Simulation summary

r²SCAN + Boltzmann transport predicts that CaNiIn₄ (space group Cmcm, orthorhombic) (remark: this method missed its lab check) has a ρ_a(673 K), phonon-limited of 22.4 μΩ-cm, a phonon-limited electrical resistivity along b at 673 K of 48.9 μΩ-cm, a ρ_c(673 K), phonon-limited of 35.7 μΩ-cm and a phonon-limited electrical resistivity at 673 K, averaged over directions of 32.3 μΩ-cm.